Calculated properties

Within HSE03, ordered Zr$_{0.5}$Ti$_{0.5}$ZnSi$_{2}$ (No. 99) is found to have a calculated band gap of 0.0 eV. ordered In$_{0.8}$Ga$_{0.2}$P$_{0.2}$Sb$_{0.8}$ (No. 160) was studied in PBEsol, where its length of lattice vector a equals 4.471 angstrom, its unit-cell parameter c equals 54.90 angstrom, its crystallographic density D$_{x}$ equals 5.487 g/cc and its mean NN distance equals 2.707 angstrom. Within HISS, MgGa5 (P-62m) is found to have a calculated band gap of 0.0 eV. Within mBEEF, Ca$_{2}$NiP (No. 38) is found to have a D(E) averaged from about 0.2 eV below to about 0.2 eV above E$_{F}$ of 0.693 states/eV per atom and a ⟨v$_{F}$⟩ of 2.448 10⁵ m/s.